Calculated properties

a-InGaZnO₄ (low density, 5.53 g/cc), In atom (bonded to 5 O; to 4 O without the defect; 2.98 Å from the defect) at interstitial H (charge -1; as a hydroxyl; nearest metals Ga at 2.6 Å, Ga at 2.7 Å, Zn at 2.8 Å, In at 2.9 Å and In at 3.0 Å) | HSE06 on r2SCAN geometries (remark: such values missed their lab check, which had only other elements; a learned potential made the glass; metals trap two of the electrons, and in HSE06 such forms are almost never as stable as charge +1; includes a lasting rearrangement of the glass) | quadrupole coupling C_Q of ¹¹⁵In: -183 MHz
hydroxylated α-cristobalite SiO₂(101) (single silanols, 4.9 OH/nm²), band of the O-H stretch of OH bonded to Si (the higher in wavenumber of 2 such; 2 modes per cell) at the reacting site after the step Hf-O-H* + HfCl4 → Hf-O-HfCl3* + HCl (earlier: HfCl4 binds at O-H and loses Cl as HCl, then H2O replaces the grafted group's Cl with OH, releasing HCl (three times)), 1.6 nm² cell | rev-vdW-DF2 (remark: such values missed their lab check in r2SCAN+rVV10; the product may have lower forms) | harmonic wavenumber (intensity-weighted mean): 3653 cm-1
CaF₂ (space group No. 225), 1/2[1-10](110) slip, between atomic planes 1.92 Å apart | LDA on r2SCAN geometries (remark: not checked against measurements) | unstable stacking fault energy (relaxed only along the normal): 1581 mJ/m²
β-phase Si₃N₄(0001) with 6.0 NH₂ and 6.0 NH per nm² and 2.7 HF per nm² adsorbed on it, 1.50 nm² cell | r2SCAN+rVV10 | mean Bader charge (added H bonded to 1 N): 0.40 e | mean H-N bond length (added H bonded to 1 N): 1.019 Å
S substituting for one Al atom at a depth of 4.4 Å in Al/Ir-terminated IrAl(110) | r2SCAN+rVV10 on rescaled rev-vdW-DF2 geometries (remark: the same calculation in rev-vdW-DF2 missed its lab check on pure metals) | substitution energy (S taken from gaseous H2S minus H2, Al returned to solid Al): 4.86 eV
o-HfO₂ (space group No. 29), Hᵢ–Hᵢ pair, in its lowest form at each charge | r²SCAN (remark: the pair may not be bound; not checked against measurements) | lowest principal value of the elastic dipole (positive if it expands the crystal) (charge +2, Fermi level at the valence band top): -1.2 eV | middle principal value of the elastic dipole (positive if it expands the crystal) (charge +2, Fermi level at the valence band top): 5.4 eV | highest principal value of the elastic dipole (positive if it expands the crystal) (charge +2, Fermi level at the valence band top): 11.0 eV
HfZrO4 (space group Pc), Pt on Hf's site, net spin 1 μB at charge -5 and 0 μB at charge -6 | r²SCAN (remark: it has rearranged away from the named sites; one charge is never the lowest (negative U); an unsure charge correction; the host also self-traps holes; from an extrapolated curve; such barriers missed their lab check, and real ones can be far lower) | classical capture barrier from the configuration-coordinate curves (hole capture at charge -6): 2.37 eV
pristine Ru(0001), surface Ru atom (bonded to H and 9 Ru, and to C and Si of the adsorbate; 0.1 Å above the adsorbate-free surface's top heavy atom) beside reacted SiMe3(OEt) (split into C4H11OSi (on Ru) and CH3 (on Ru)), coverage 0.99 per nm² | r2SCAN on r2SCAN+rVV10 geometries (remark: other products may be lower) | Bader charge of Ru (ground state): 0.03 e | Bader charge of Ru (with the core hole, counting its charge): -0.23 e
polar orthorhombic (Pca21) Hf0.75Zr0.25O2, stress-free, one quasi-random Hf24Zr8O64 cell | HSE06 | calculated band gap: 5.84 eV
reaction Rh(EtCp)(CO)2(g) → Rh(s) + cyclo[C(CHCH3)CHCHCHCH](g) + 2 CO(g) + 1/2 H2(g) | ωB97M(2) with measured sublimation enthalpies (remark: the same calculation in ωB97M-V missed its lab check) | reaction enthalpy at 298 K: 2.21 eV
gaseous Zn(NHtBu)2, name: bis(tert-butylamido)zinc | ωB97X-D3(BJ) | Zn-N distance (center to ligand): 1.809 Å | N-Zn-N angle: 177 degrees
gas-phase reaction TeMeCl → TeCl + Me | a collision-limit estimate on ωB97M(2)//PBE0-D3(BJ) (remark: not checked against measurements; spin-orbit coupling is treated only roughly) | log10 of an upper bound on the high-pressure rate constant in s⁻¹ (200 °C): -7.9 | log10 of an upper bound on the high-pressure rate constant in s⁻¹ (300 °C): -3.6 | log10 of an upper bound on the high-pressure rate constant in s⁻¹ (400 °C): -0.5
one S atom filling a monovacancy 3.7 Å beneath the Cu(110) surface | BEEF-vdW on rescaled rev-vdW-DF2 geometries (remark: the same calculation in rev-vdW-DF2 missed its lab check on pure metals) | substitution energy (S taken from gaseous H2S minus H2, Cu returned to solid Cu): 0.76 eV
gaseous Fe(O2CH)2⁺, sextet, cation of: bis(formato)iron | PBE0-D3(BJ)//ωB97X-D3(BJ) | electronic energy of the quartet relative to the sextet: 0.40 eV
gaseous Al(iBu)Cl2, name: dichloro(isobutyl)aluminium | B2GP-PLYP-D3(BJ)//ωB97X-D3(BJ) (remark: not checked against measurements) | adiabatic electron affinity: 0.81 eV | anion vertical detachment energy: 1.90 eV
the reaction MoHCp(CO)3* → MoHCp(CO)2* + CO* on Mo(110) | rev-vdW-DF2 (remark: this method puts whole depositions too far uphill) | reaction energy (each species adsorbed separately): -0.61 eV
the gas-phase reaction CH3C(O)OH + SiH(OSiH3)3 → H2 + Si(OSiH3)3(OC(O)(CH3)), second reactant: a molecular model of a hydride; surface modeled: silica | PW6B95-D3(BJ)//ωB97X-D3(BJ) (remark: not checked against measurements) | reaction enthalpy at 298 K: -107.9 kJ/mol
thermal ALD of RhAl on Al/Rh-terminated RhAl(110) from [RhCl(CO)2]2, then AlI3, then H2, doses: 10 Pa for 2 s then 100 Pa for 10 s then 100 Pa for 10 s, with 5 s purges | a mean-field microkinetic model on r2SCAN+rVV10//rev-vdW-DF2 (worse than guessing on published processes) (remark: this model missed its lab check; growth from the precursor alone may be false; the model has no sink for the precursor's carbon, so any that stays limits growth; unlimited, CVD-like growth from an endless supply of gas; the amount may depend on the film's assumed reach) | net Al growth per cycle (400 °C): 54 atoms/nm² | net Rh growth per cycle (400 °C): 54 atoms/nm²
gaseous CF3CH2CHF2, name: 1,1,1,3,3-pentafluoropropane | B2GP-PLYP-D3(BJ)//ωB97X-D3(BJ) | vertical ionization energy: 13.06 eV
Mo atom inserted into amorphous Al₂O₃, charge +4, Fermi level at mid-gap, mean over cells' lowest sites | HSE06 on r2SCAN geometries (remark: not checked against measurements; a learned potential made the glass) | solution energy (against a free Mo atom): -3.10 eV
the reaction cyclo[C(CH2)CCHCHCH]* → cyclo[C(CH2)CCCHCH]* + H* on Sc/Si-terminated ScSi(010) (axes c < a < b) | r2SCAN+rVV10//rev-vdW-DF2 (remark: not checked against measurements) | reaction energy (each species adsorbed separately): 0.16 eV
unpassivated clean GaN(11-20) surface, reaction Mg (adatom) + Ga (top layer) → Mg (top layer) + Ga (adatom) (an adatom's exchange into the top layer), 1.14 nm² cell | ωB97M-V//r2SCAN+rVV10 (remark: not checked against measurements) | reaction energy: -0.83 eV
hydroxyl-covered (0001) face of alpha-Al₂O₃ bearing 15.3 bridged OH groups per square nanometre, O atom (in Cl3MoO; bonded to Mo) of the adsorbed product of the step O-H* + MoOCl4 → O-MoOCl3* + HCl, coverage 0.73 per nm² | r2SCAN ΔSCF on r2SCAN+rVV10 geometries (remark: its lab check passed, but had no case like this; the product may have lower forms; less sure, as electrons probably drifted into a level that the hole pulls down) | core-level O 1s binding energy (from the vacuum level of the adsorbate-free surface, calibrated to one measured line): 535.07 eV | core-level O 1s binding-energy shift (relative to the substrate's own line): 0.83 eV | final-state (screening) part of the O 1s shift (relative to the substrate's own line): -1.38 eV
a free-standing (110) film of 8 cation layers cut from polar orthorhombic (Pca21) ZrO2, polar axis c, with 1 × (O added as a peroxide) on each face per 37 Å² cell | r2SCAN+rVV10 (remark: not checked against measurements; the k-mesh can miss a band edge) | ionisation energy (mean of both faces): 6.15 eV | electron affinity (mean of both faces): 2.48 eV | calculated band gap (counting any surface states): 3.67 eV
SiH₂I₂(a) → SiHI₂(a) + H(a) on Si-terminated t-MoSi₂(112) predosed to a coverage of 12.1 O atoms/nm², 1.24 nm² cell | optB88-vdW//rev-vdW-DF2 (remark: the same calculation in rev-vdW-DF2 missed its lab check on clean surfaces' barriers; the surface itself rearranges; the layer has a lower arrangement that the search missed; may include a further rebuilding of the surface) | activation barrier from the adsorbed reactant: 1.07 eV | reverse activation barrier from the separately adsorbed products: 1.36 eV
aqueous cleavage of the Si-Si bond of SiH2(OH)-SiH2CH3 (a cluster model of carbon-doped silicon) by HF2⁻, 3 further explicit waters, etchant at 1 mol/L, associative path | PBE0-D3(BJ)/SMD//B3LYP-D4 (remark: this method missed its lab check) | Gibbs energy barrier at 25 °C (largest rise from the reactants or any minimum reached first): 92.5 kJ/mol | log10 of the Eyring rate per bond in s⁻¹ (25 °C, 1 mol/L of etchant): -3.4
vitreous Si₄O₅N₂, one HCl molecule | PBE0-D3(BJ) on r2SCAN+rVV10 geometries (remark: not checked against measurements; a learned potential made the glass; for the intact gas, which may also react with the glass; in some cells a lower path may be missing, or the top is approximate, as no saddle converged) | barrier to permeation (highest point of the easiest path through the glass, relative to the free gas, median over 5 cells): 2.68 eV | barrier to diffusion (highest point of the easiest path through the glass, relative to the lowest site, median over 5 cells): 2.86 eV
tetragonal (P42/nmc) ZrO2 with Gd on 6.25% of the cation sites and compensating vacancies on 1.56% of the O sites, clamped to the polar phase's (001) plane at -1% biaxial strain, in its own lowest orientation, one quasi-random Zr30Gd2O63 cell | HSE06 on r2SCAN+rVV10 geometries (remark: not checked against measurements; 4f levels left out) | calculated band gap (counting any defect levels): 5.66 eV
Hf adatom on free-standing graphene with a H-passivated six-atom pore (one ring missing), one H on each of the 6 rim atoms | RPBE on r2SCAN+rVV10 geometries (remark: the same calculation in r2SCAN+rVV10 missed its lab check; a lower state that displaces an atom of the sheet isn't counted) | binding energy (at its deepest site, against the free atom, positive if bound): 1.54 eV | energy relative to an adatom on the pristine sheet (at its deepest site): -0.65 eV
4H-SiC, Si-vacancy-assisted migration of Si-site Ge, path: the lowest for long-range travel within one plane, charge -2 | r²SCAN (remark: a rival form or path lies close; the pair may not be bound; the supercell may bias an open shell's anisotropy; not checked against measurements) | lowest principal value of the saddle's elastic dipole less the ground state's orientation average (positive if it expands the crystal): -15.0 eV | middle principal value of the saddle's elastic dipole less the ground state's orientation average (positive if it expands the crystal): -2.2 eV | highest principal value of the saddle's elastic dipole less the ground state's orientation average (positive if it expands the crystal): 13.1 eV
gas-phase reaction GaH2(SMe) → GaH2 + SMe | PBE0-D3(BJ) (remark: not checked against measurements) | bond dissociation enthalpy at 298 K: 339.9 kJ/mol | reaction entropy at 298 K and 1 bar: 151 J/(mol K)
gas-phase reaction Rh(CH2CHCH2)3 → Rh(CH2CHCH2)2 + CH2CHCH2 | a collision-limit estimate on r2SCAN-D4//PBE0-D3(BJ) with Lindemann falloff (remark: not checked against measurements) | log10 of an upper bound on the rate constant in s⁻¹ (300 °C, in 100 Pa of N2): 1.0